Calculated properties

According to r²SCAN+U, LaCo3O6 [C2/m] (at 600 K) has a cubic forces at classical thermal displacements percent of harmonic of 18, a four phonon percent of heat carrying phonons scattering of 6 and a tunnelling percent of conductivity of 3.
According to HSE06 with spin–orbit coupling, BiSc$_3$S$_6$ [P2$_1$/m] has a undoped conductivity over relaxation time (best conducting, 900 K) of 4.5e-05 ×10¹⁸ per Ω m s, a undoped conductivity over relaxation time (second, 900 K) of 2.3e-05 ×10¹⁸ per Ω m s and a undoped conductivity over relaxation time (third, 900 K) of 1.1e-05 ×10¹⁸ per Ω m s.
According to DFT (r2SCAN), BaYZn$_3$GaO$_7$ [P6$_3$mc] has a volume of 13.8 Å³/atom.
At the hybrid DFT (HSE06) level, LaNb7O12 [P21/c] shows a undoped carriers of each sign (600 K) of 3.1e+15 per cm³ and a undoped carriers of each sign (900 K) of 3.1e+17 per cm³.